Calculated properties

Crystal	Theory	Remark	Result
I41/amd TiO2(101) on Pnma SrCO3(001)	r²SCAN+rVV10	-	work of separation W_sep 0.787 J/m2; shortest distance across the interface 2.06 Å; interfacial dipole energy 2.10 eV
RbTmS2(0001) on Zn3Mo2O9(001)	r²SCAN+rVV10	-	work of separation W_sep 0.302 J/m2; shortest distance across the interface 3.00 Å; interfacial dipole energy -3.24 eV
Cu3Sn(100) on VRh3(111)	r²SCAN+rVV10	-	work of separation W_sep 3.83 J/m2; shortest distance across the interface 2.63 Å; contact potential V_c -0.438 eV
2L-Na2Sn(OH)6	r²SCAN+rVV10	-	ideal work of separation 0.425 J/m2; shear stiffness 99.2 GPa/nm; interlayer gap d_gap (nucleus to nucleus) 0.736 Å
NiAl(110) on MoO3(100)	r²SCAN+rVV10	this method failed a lab check: work of separation	work of separation W_sep 1.41 J/m2
Al(111) on HfH2(101)	r²SCAN+rVV10	-	work of separation W_sep 1.96 J/m2; shortest distance across the interface 2.00 Å; contact potential V_c 0.297 eV
I41/a CaZnF4(001) on R-3m Bi2Te2S(0001)	r²SCAN+rVV10	-	work of separation W_sep 0.248 J/m2; shortest distance across the interface 3.22 Å; interfacial dipole energy 0.225 eV
P4/nmm PaAs2(001) on Im-3m Ta(110)	r²SCAN+rVV10	-	work of separation W_sep 3.51 J/m2; shortest distance across the interface 2.58 Å; contact potential V_c -0.320 eV
F-43m GaN(100) on Fm-3m BaO(100)	r²SCAN+rVV10	-	work of separation W_sep 2.01 J/m2; shortest distance across the interface 1.87 Å; interfacial dipole energy 1.56 eV
P-421m BaS3(100) on P63mc CdSe(10-10)	r²SCAN+rVV10	-	work of separation W_sep 0.868 J/m2; shortest distance across the interface 2.57 Å; interfacial dipole energy -0.412 eV
orthorhombic perovskite BaTiO3(100) on CaF2(110), fit 2	r²SCAN+rVV10	-	work of separation W_sep 1.06 J/m2; shortest distance across the interface 1.99 Å; interfacial dipole energy 1.55 eV
Zr2Se(100) on Cu(110), fit 2	r²SCAN+rVV10	-	work of separation W_sep 2.05 J/m2; shortest distance across the interface 2.27 Å; contact potential V_c -0.573 eV
NbAs2(20-1) on fcc Co(100)	r²SCAN+rVV10	-	work of separation W_sep 2.88 J/m2; shortest distance across the interface 2.28 Å; contact potential V_c 0.532 eV
F-43m BP(111)B on P-3m1 SnSe2(0001)	r²SCAN+rVV10	-	work of separation W_sep 0.910 J/m2; shortest distance across the interface 2.10 Å; interfacial dipole energy -0.145 eV
R-3 Y6WO12(01-12) on Pmn21 Cu2ZnSiS4(110)	r²SCAN+rVV10	-	work of separation W_sep 1.06 J/m2; shortest distance across the interface 2.00 Å; interfacial dipole energy -1.96 eV
CaZn2As2(10-11) on BaSnO3(110)	r²SCAN+rVV10	-	work of separation W_sep 0.903 J/m2; shortest distance across the interface 1.96 Å; interfacial dipole energy -0.414 eV